- Mo(110), with half a layer of O in threefold hollows (2×1), surface O atom (bonded to 3 Mo, and to Ru of the adsorbate; 0.1 Å above the adsorbate-free surface's top heavy atom) beside reacted tricarbonyl(2,3-dimethylbutadiene)ruthenium (split into C8H10O2Ru (on Mo and O) and CO (on Mo)), coverage 0.89 per nm²: RPBE ΔSCF on r2SCAN+rVV10 geometries (remark: its lab check passed, but had no case like this; other products may be lower) BE(O 1s) relative to the Fermi edge with single-line experimental calibration 530.51 eV
- hydroxylated m-HfO2(-111) with terminal and bridging OH coverages of 2.3 and 2.3 nm⁻², O atom (bonded to C, and to Hf of the surface) of intact adsorbed MeCHO, 0.76 nm⁻² coverage: HSE06 ΔSCF on r2SCAN+rVV10 geometries (remark: its lab check passed, but had no case like this; a bond of the surface opens) O 1s XPS binding energy referred to the vacuum level of the surface before adsorption and calibrated to a single measured peak 535.65 eV, O 1s CLS relative to the substrate component 0.46 eV
- hydroxylated (0001) surface of wurtzite ZnO with 5.6 bridging OH groups per nm², surface O atom (bonded to 2 H and Zn; donating an H bond to O, donating an H bond to S; 0.6 Å above the adsorbate-free surface's top heavy atom) beside reacted EtSH (split into C2H5S (on Zn) and H (on O)), 0.92 nm⁻² coverage: PBEsol ΔSCF on r2SCAN+rVV10 geometries (remark: its lab check passed, but had no case like this; the slab has an unscreened polarization field; the slab's own field lowers the top's lines by roughly 0.2 eV against the substrate's; other products may be lower) O 1s XPS binding energy referred to the vacuum level of the surface before adsorption and calibrated to a single measured peak 535.83 eV, O 1s CLS relative to the substrate component 2.30 eV
- H-terminated 4H-SiC(000-1) (one H per surface C), O atom (in OH; bonded to H, and to C of the surface) of reacted atomic O (turned into OH (with H from the slab, on C)), 1.02 nm⁻² coverage: r2SCAN ΔSCF on r2SCAN+rVV10 geometries (remark: other products may be lower) O 1s XPS binding energy referred to the vacuum level of the surface before adsorption and calibrated to a single measured peak 536.06 eV
- hydroxylated monoclinic ZrO2(-111) surface (4.5 bridging OH/nm²), surface O atom (bonded to Zr, and to Zr of the adsorbate; accepting an H bond from O; 0.3 Å above the adsorbate-free surface's top heavy atom) beside the adsorbed product of the step O-H* + ZrCp(NMe2)3 → O-Zr(C5H5)(NMe2)2* + HNMe2, 0.75 nm⁻² coverage: HSE06 ΔSCF on r2SCAN+rVV10 geometries (remark: its lab check passed, but had no case like this; the product may have lower forms) O 1s XPS binding energy referred to the vacuum level of the surface before adsorption and calibrated to a single measured peak 534.16 eV, O 1s CLS relative to the substrate component -0.48 eV
- α-cristobalite SiO2(101) surface with 4.9 single silanol groups per nm², surface O atom (bonded to Si, and to Zr of the adsorbate; 0.3 Å below the adsorbate-free surface's top heavy atom) beside the adsorbed product of the step O-Zr(C5H5)(NMe2)2* + NH3 → O-Zr(C5H5)(NH2)(NMe2)* + HNMe2 (earlier: ZrCp(NMe2)3 binds at O-H and loses NMe2 as HNMe2), 0.61 nm⁻² coverage: HSE06 ΔSCF on r2SCAN+rVV10 geometries (remark: its lab check passed, but had no case like this; the product may have lower forms) O 1s XPS binding energy referred to the vacuum level of the surface before adsorption and calibrated to a single measured peak 536.40 eV, O 1s CLS relative to the substrate component -1.55 eV
- bare a-InGaZnO4, surface O atom (bonded to 2 Ga, and to Ti of the adsorbate; 0.2 Å below the adsorbate-free surface's top heavy atom) beside intact adsorbed Ti(NMe2)4, 0.86 nm⁻² coverage: PBEsol ΔSCF on r2SCAN+rVV10 geometries (remark: its lab check passed, but had no case like this; one small patch, and a learned potential made the glass; at best metastable, as a reacted form is lower) O 1s XPS binding energy referred to the vacuum level of the surface before adsorption and calibrated to a single measured peak 536.00 eV, O 1s CLS relative to the substrate component -0.09 eV
- Si(100)-p(2×2) (clean, buckled dimers), O atom (in ClMoO2; bonded to Mo) of the adsorbed product of the step MoO2Cl2 → MoO2Cl* + Cl*, 0.85 nm⁻² coverage: r2SCAN ΔSCF on r2SCAN+rVV10 geometries (remark: its lab check passed, but had no case like this; the product may have lower forms; less sure, as electrons probably drifted into a level that the hole pulls down) O 1s XPS binding energy referred to the vacuum level of the surface before adsorption and calibrated to a single measured peak 535.78 eV
- Ru(0001) slab with an ordered (2×2) overlayer of O adatoms in threefold hcp positions (¼ monolayer), surface O atom (bonded to 3 Ru, and to Al of the adsorbate; 0.2 Å above the adsorbate-free surface's top heavy atom) beside intact adsorbed AlHMe2, 0.99 nm⁻² coverage: RPBE ΔSCF on r2SCAN+rVV10 geometries (remark: its lab check passed, but had no case like this; partly dissociated, with a bond stretched by over 18%; at best metastable, as a reacted form is lower) BE(O 1s) relative to the Fermi edge with single-line experimental calibration 530.54 eV
- hydroxylated α-Al2O3(0001) surface with 15.3 bridging OH groups per nm², O atom (in C2H6AlO3; bonded to C and O; accepting an H bond from O) of the adsorbed product of the step O-AlMe2* + O3 → O-AlMe(CH2-OOOH)* (earlier: AlMe3 monomer binds at O-H and loses Me as CH4), 0.73 nm⁻² coverage: r2SCAN ΔSCF on r2SCAN+rVV10 geometries (remark: its lab check passed, but had no case like this; the product may have lower forms; less sure, as electrons probably drifted into a level that the hole pulls down) O 1s XPS binding energy referred to the vacuum level of the surface before adsorption and calibrated to a single measured peak 537.48 eV, O 1s CLS relative to the substrate component 3.24 eV, final-state contribution to the O 1s core-level shift relative to the substrate peak 0.04 eV
- uncovered (111) face of copper, O atom (in ClMoO2; bonded to Mo, and to Cu of the surface; one of 2 alike) of the adsorbed product of the step MoO2Cl2 → MoO2Cl* + Cl*, 1.14 nm⁻² coverage: RPBE ΔSCF on r2SCAN+rVV10 geometries (remark: its lab check passed, but had no case like this; the product may have lower forms) BE(O 1s) relative to the Fermi edge with single-line experimental calibration 530.08 eV
- uncovered (111) face of rhodium, O atom (bonded to C) of intact adsorbed CO, 1.01 nm⁻² coverage: RPBE ΔSCF on r2SCAN+rVV10 geometries BE(O 1s) relative to the Fermi edge with single-line experimental calibration 530.35 eV
- monoclinic HfO2(010) between TiN(001) electrodes with 3.7 more O per nm², O atom (bonded to 3 Hf at 2.02 to 2.16 Å; 2.7 Å from the defect's centre; 4.4 Å into the monoclinic HfO2(010) from the electrode's outer plane) at C on O's site (2.2 Å into the monoclinic HfO2(010) from the electrode's outer plane) in a stack: LAK ΔSCF on r2SCAN geometries (remark: atoms' shifts narrowly missed their lab check; one small model of the interface; the oxide's binding energies are probably too high) O 1s XPS peak position in binding energy (EF = 0, calibrated to one measured peak) 530.23 eV
- bare anatase TiO2(101), surface O atom (bonded to Ti, and to Mo of the adsorbate; 0.3 Å above the adsorbate-free surface's top heavy atom) beside reacted MoF6 (split into F5Mo (on O and Ti) and F (on Ti)), coverage 0.86 per nm²: PBEsol ΔSCF on r2SCAN+rVV10 geometries (remark: its lab check passed, but had no case like this; other products may be lower; less sure, as electrons probably drifted into a level that the hole pulls down) O 1s XPS binding energy referred to the vacuum level of the surface before adsorption and calibrated to a single measured peak 537.35 eV, O 1s CLS relative to the substrate component 1.68 eV
- uncovered (111) face of iridium, O atom (bonded to C, and to Ir of the surface; one of 2 alike) of intact adsorbed W(CO)6, 0.98 nm⁻² coverage: RPBE ΔSCF on r2SCAN+rVV10 geometries (remark: its lab check passed, but had no case like this; at best metastable, as a reacted form is lower) BE(O 1s) relative to the Fermi edge with single-line experimental calibration 531.24 eV
- Si(001)–Si3N4 interface, added O atom (bonded to 2 Si at 1.61 to 1.64 Å with an angle of 127°; 0.6 Å into the amorphous Si3N4 from the interface) at an N dangling bond (backed by two Si) with O in place of the N (charge 0; 0.6 Å into the amorphous Si3N4 from the interface) in a stack: HSE06 ΔSCF (remark: atoms' shifts narrowly missed their lab check; one small model of the interface) depth of the O 1s core level below the Si valence band maximum, calibrated using one measured XPS peak 531.53 eV